Calculated properties

We ran DFT-HSE06 on a neutral Sn vacancy (next to 3 Ge and 1 Sn) in Sn3GeSi8 (P3m1, No. 156) (cell size N_atoms = 48) (remark: doubtful: a hybrid seldom loses a moment, so this one has probably kept a false state from its start) and found that its calculated gap between the highest occupied and lowest unoccupied levels is 0.000 eV, its total spin magnetic moment of the cell is 0.000 Bohr magnetons and its largest on-site spin moment is 0.000 Bohr magnetons. When Mn3Co2Te6 (R-3, No. 148) is calculated with TM (remark: doubtful), the magnetization M is 0.81 Bohr magnetons per atom. When neutral antisite Al on the As sublattice in InAl4AsSb4 (R3m, No. 160) (cell size N_atoms = 70) is calculated with DFT-PBEsol (remark: doubtful: the moment doesn't fit the electron count, so bands are partly filled on this k-mesh), the calculated gap between the highest occupied and lowest unoccupied levels is 0.000 eV. We ran DFT (LDA) on a neutral Bi vacancy (site 1 of 2) in Bi2SbSe3 (P-3m1, No. 164) (36-atom supercell, elemental reference states) (remark: doubtful: it includes the strain energy of another functional's geometry) and found that its defect formation energy is 2.66 eV. We ran PET-OMat-S (machine-learned potential) on PtCu6 (I4/mmm, No. 139) and found that its wavenumber of the lowest-lying optical phonon at the Brillouin zone centre (negative if imaginary) is 70.79 cm⁻¹. We ran MACE-MPA-0 (machine-learned potential) on FePt4Ni4 (I4/mmm, No. 139) and found that its polycrystalline shear modulus in the Voigt-Reuss-Hill approximation is 89.34 GPa, its E_VRH is 236.8 GPa, its elastic constant C11 is 346.1 GPa, its elastic constant C12 is 141.0 GPa, its elastic constant C13 is 187.5 GPa and its elastic constant C33 is 310.3 GPa. When the (100) Cd3Zn2Se2Te3 surface (Imm2, No. 44) (8.7 Å thick) is calculated with DFT (LDA) (remark: doubtful: it includes the strain energy of another functional's geometry), the γ_surf is 0.35 J/m^2. We ran PBEsol+DMFT on TiW3O8 (P2, No. 3) and found that its calculated band-gap energy is 0.00 eV. We ran DFT-r2SCAN on Ba2MgAg3Zn4 (P-4m2, No. 115) and found that its a-axis lattice constant is 4.535 Å and its lattice parameter c is 11.56 Å. We ran DFT (LDA) on Mn substituting for Cu (site 1 of 2) in Cu2InAlS3Se (P1) (1 in 8) (remark: doubtful: the moment doesn't fit the electron count, so bands are partly filled on this k-mesh) and found that its total spin magnetic moment of the cell is 4.349 Bohr magnetons and its largest on-site spin moment is 4.401 Bohr magnetons. We ran DFT-PBEsol on the (010) surface of Tl5F3Br2 (C2/m) (4.3 Å film) and found that its γ_surf is 0.10 J/m^2. When Ag2CrGaF8 (Cmmm, No. 65) is calculated with PET-OMat-S (machine-learned potential), the polycrystalline shear modulus in the Voigt-Reuss-Hill approximation is 10.34 GPa, the E_VRH is 28.89 GPa, the ν_VRH is 0.397, the longitudinal sound speed in the polycrystalline material is 3.675 km s⁻¹, the transverse sound velocity vt of the polycrystalline aggregate is 1.517 km s⁻¹ and the Debye characteristic temperature from elastic data is 206.8 K. We ran SevenNet-l3i5 (machine-learned potential) on Ni substituting for Au in MgYAuCu (F-43m) (1 in 8) and found that its substitutional energy is 1.05 eV. When SrSiV2O8 (P-3) is calculated with DFT-PBEsol (remark: doubtful), the average electron effective mass is 3.43 m_0. We ran DFT-r2SCAN on ordered K0.25Li1.75O (P-43m, No. 215) and found that its heat of formation is -1.65 eV/atom. We ran DFT (LDA) on neutral interstitial C in SrPtGa (P-6m2, No. 187) (24-atom supercell, elemental reference states) (remark: doubtful: it includes the strain energy of another functional's geometry) and found that its defect formation energy is 2.00 eV. When Sr8ZnBi5 (I-4, No. 82) is calculated with r2SCAN+SOC, the electronic DOS in a window of about ±0.4 eV centered on the Fermi energy is 0.408 states/eV per atom. When a neutral Si vacancy (site 7 of 8) in GeSi4C2 (Cm, No. 8) (cell size N_atoms = 42) is calculated with DFT-r2SCAN, the electronic DOS in a window of about ±0.4 eV centered on the Fermi energy is 0.149 states/eV per atom. When an Ag atom occupying an In lattice site in delafossite CuInO2 (sublattice concentration 1/7) is calculated with DFT-PBEsol, the calculated width of the largest electronic gap close to EF is 0.308 eV and the calculated gap between the highest occupied and lowest unoccupied levels is 0.159 eV. We ran TM on the (110) Pd3CuGa2 surface (P4/mmm, No. 123) (8.9 Å thick) (remark: doubtful: it includes the strain energy of another functional's geometry) and found that its γ_surf is 1.39 J/m^2. We ran DFT-PBEsol on a K atom occupying a Ba lattice site (site 2 of 2) in Ba4TiRu3O12 (R-3m, No. 166) (sublattice concentration 1/8) and found that its electronic DOS in a window of about ±0.4 eV centered on the Fermi energy is 0.458 states/eV per atom, its spin polarization near the Fermi level is -6.45 %, its total spin magnetic moment of the cell is 4.8 Bohr magnetons and its largest on-site spin moment is 0.692 Bohr magnetons. When the (110) Zr3Pd5 surface (P4/mmm, No. 123) (12.2 Å thick) is calculated with PET-MAD-S 1.6 (machine-learned potential), the γ_surf is 1.57 J/m^2. We ran DFT-HSE06 on the (100) HfCuSi2 surface (P4/nmm, No. 129) (3.7 Å thick) and found that its electronic DOS in a window of about ±0.2 eV centered on the Fermi energy is 0.259 states/eV per atom. We ran PBEsol+DMFT on KTi3O6 (P21/m, No. 11) (remark: doubtful: the result may have an error that comes from the set-up or the analysis) and found that its largest paramagnetic-state d-shell local moment at long times is 0.389 Bohr magnetons, its max. instantaneous d moment is 1.289 Bohr magnetons and its m*/m_band is 1.229. When the (001) V2TiO5 surface (Cmcm, No. 63) (4.9 Å thick) is calculated with DFT-PBEsol, the work function Φ is 3.58 eV. When Sr2Cu2HfSe5 (C2/m) is calculated with DFT-HSE06, the calculated width of the largest electronic gap close to EF is 0.870 eV and the calculated gap between the highest occupied and lowest unoccupied levels is 0.870 eV. When neutral interstitial O in MgIn2Se4 (P-42m, No. 111) (cell size N_atoms = 28) is calculated with DFT-HSE06, the calculated width of the largest electronic gap close to EF is 1.987 eV and the calculated gap between the highest occupied and lowest unoccupied levels is 1.987 eV. When the (110) Pd2NiAu surface (P4/mmm, No. 123) (5.9 Å thick) is calculated with DFT-PBEsol, the γ_surf is 1.81 J/m^2. We ran DFT (LDA) on a 2D sheet of MnS2 (P-3m1, No. 164) (2-layer stack) and found that its electronic DOS in a window of about ±0.2 eV centered on the Fermi energy is 0.585 states/eV per atom, its spin polarization near the Fermi level is -24.05 %, its largest on-site spin moment is 2.284 Bohr magnetons, its E_MCA (positive: easy axis, negative: easy plane) is -0.077 meV per atom, its MAE per unit area of the film (positive for easy axis) is -0.859 mJ/m² and its mL (most magnetic element) is -0.005 Bohr magnetons. When Cr4GeC2As (P-6m2, No. 187) is calculated with PBEsol+DMFT, the largest paramagnetic-state d-shell local moment at long times is 0.535 Bohr magnetons and the max. instantaneous d moment is 2.005 Bohr magnetons. When a neutral B vacancy (next to 2 N) in B3NPAs (Cm, No. 8) (24-atom supercell, elemental reference states) is calculated with OFR2 (remark: doubtful: it includes the strain energy of another functional's geometry), the defect formation energy is 1.88 eV. When a neutral Pt-on-Si antisite (5-fold site) in La2Pt4GeSi3 (P-4m2) (30-atom cell) is calculated with DFT-r2SCAN, the average displacement of first-nearest-neighbor atoms away from the defect site is 0.256 Å and the largest atomic shift in the host crystal is 0.288 Å.